{"compound": "RbLiHo2O4", "space_group": "Cmcm", "method": "HSE06 hybrid DFT", "remark": "4f levels left out", "calculated VBM–CBM gap [eV]": 5.15}
{"compound": "Rb2KIrF6", "space_group": "Fm-3m", "method": "HSE06 hybrid DFT", "calculated VBM–CBM gap [eV]": 4.72}
{"compound": "Tl₂CeO₂F₂", "space_group": "#139", "method": "HSE06 hybrid DFT", "calculated VBM–CBM gap [eV]": 3.61}
{"compound": "BaGa2Br6", "space_group": "R3", "method": "HSE06 hybrid DFT", "calculated VBM–CBM gap [eV]": 4.21}
{"compound": "Ba2PAt", "space_group": "R-3m", "method": "r2SCAN+rVV10", "calculated VBM–CBM gap [eV]": 1.52}
{"compound": "Ge3As2Te6", "space_group": "R-3m", "method": "GW (G₀W₀@HSE06)", "calculated VBM–CBM gap [eV]": 0.43}
{"compound": "BaMg₂Si", "space_group": "#129", "method": "r2SCAN meta-GGA", "calculated VBM–CBM gap [eV]": 0.00}
{"compound": "Ce₂VO₂Se₂", "space_group": "#12", "method": "HSE06 hybrid DFT", "calculated VBM–CBM gap [eV]": 1.97}
{"compound": "Cs₂Te₄O₉", "space_group": "#122", "method": "HSE06 hybrid DFT", "calculated VBM–CBM gap [eV]": 3.81}
{"compound": "Rb₂Cu₂PaTe₄", "space_group": "#12", "method": "HSE06 hybrid DFT", "calculated VBM–CBM gap [eV]": 1.11}
{"compound": "Fe4Al", "space_group": "I4/m", "method": "r2SCAN meta-GGA", "calculated VBM–CBM gap [eV]": 0.00}
{"compound": "C₁₁H₁₂Cl₂N₂S₂", "space_group": "#43", "method": "HSE06 hybrid DFT", "calculated VBM–CBM gap [eV]": 3.81}
{"compound": "Pd3SbO8", "space_group": "R-3m", "method": "HSE06 hybrid DFT", "calculated VBM–CBM gap [eV]": 0.00}
{"compound": "Co2NiPt", "space_group": "P4/mmm", "method": "HSE06 hybrid DFT", "calculated VBM–CBM gap [eV]": 0.00}
{"compound": "ThCr2Si2-type TlCo2Se2", "space_group": "I4/mmm", "method": "HSE06 hybrid DFT", "calculated VBM–CBM gap [eV]": 0.86}
{"compound": "Hg2SiSe4", "space_group": "I-4", "method": "HSE06 hybrid DFT", "calculated VBM–CBM gap [eV]": 1.66}
{"compound": "RbAgTmCl₅", "space_group": "#15", "method": "HSE06 hybrid DFT", "remark": "4f levels left out", "calculated VBM–CBM gap [eV]": 4.93}
{"compound": "La2FeRuSi2", "space_group": "P-4m2", "method": "r2SCAN meta-GGA", "calculated VBM–CBM gap [eV]": 0.00}
{"compound": "Ag₂Cr₂RhS₆", "space_group": "#12", "method": "r2SCAN meta-GGA", "calculated VBM–CBM gap [eV]": 0.00}
{"compound": "TlV₂O₄(IO₃)₃", "space_group": "#46", "method": "HSE06 hybrid DFT", "calculated VBM–CBM gap [eV]": 2.76}
{"compound": "Pt₇SnGe₂", "space_group": "#139", "method": "HSE06 hybrid DFT", "calculated VBM–CBM gap [eV]": 0.00}
{"compound": "CuAsF₆", "space_group": "#12", "method": "HSE06 hybrid DFT", "calculated VBM–CBM gap [eV]": 1.32}
{"compound": "Sr₂Ti₆O₁₁N₂", "space_group": "#8", "method": "HSE06 hybrid DFT", "calculated VBM–CBM gap [eV]": 3.62}
{"compound": "Sc2IrPtGa4", "space_group": "Amm2", "method": "r2SCAN meta-GGA", "calculated VBM–CBM gap [eV]": 0.00}
{"compound": "CsAuCl₃", "space_group": "#221", "method": "r2SCAN+rVV10", "calculated VBM–CBM gap [eV]": 0.00}
{"compound": "C₆H₁₈Si₂Te", "space_group": "#15", "method": "HSE06 hybrid DFT", "calculated VBM–CBM gap [eV]": 4.92}
{"compound": "Yb₅Si₃O₁₂S", "space_group": "#176", "method": "r2SCAN meta-GGA", "calculated VBM–CBM gap [eV]": 0.00}
{"compound": "Ce₂Co₃Ge₅", "space_group": "#72", "method": "r2SCAN meta-GGA", "calculated VBM–CBM gap [eV]": 0.00}
{"compound": "K₂Cu(CO₃)₂", "space_group": "#43", "method": "HSE06 hybrid DFT", "calculated VBM–CBM gap [eV]": 3.89}
{"compound": "SrEuTiO₄", "space_group": "#107", "method": "r2SCAN meta-GGA", "calculated VBM–CBM gap [eV]": 0.14}
{"compound": "LaTeO₄F", "space_group": "#12", "method": "HSE06 hybrid DFT", "calculated VBM–CBM gap [eV]": 5.05}
{"compound": "LaCr(AsO4)2", "space_group": "P-3m1", "method": "HSE06 hybrid DFT", "calculated VBM–CBM gap [eV]": 4.82}